WC predicts that In3Ru2Ta3 in P-62m, No. 189 has an atomic volume of 18 Å^3/atom.

PET-OMat-S (machine-learned potential) gives CuSr2Zn in R3m, No. 160 a modulus of rigidity (Hill average) of 11.12 GPa, a VRH Young's modulus of 27.98 GPa, an elastic stiffness constant C11 of 40.85 GPa, an elastic stiffness constant C12 of 17.43 GPa, an elastic stiffness constant C13 of 10.29 GPa and an elastic stiffness constant C33 of 24.10 GPa.